- amorphous InGaZnO4, Ga atom (bonded to 4 O; to 5 O without the defect; 2.21 Å from the defect) at an O vacancy (charge +2; the missing O was bonded to 1 In and 2 Ga; nearest metals Ga at 1.9 Å, Ga at 2.2 Å, In at 2.3 Å, Zn at 2.8 Å and Zn at 2.9 Å): r2SCAN (remark: such values missed their lab check; a learned potential made the glass) C_Q(⁷¹Ga) 20.5 MHz, quadrupolar asymmetry parameter η_Q 0.35